InGa3Al2AsSb5 (P1) by GGA-PBEsol => mixing energy relative to Ga4Al2AsSb5 and In4Al2AsSb5 in the C2 structure 7.598 meV/atom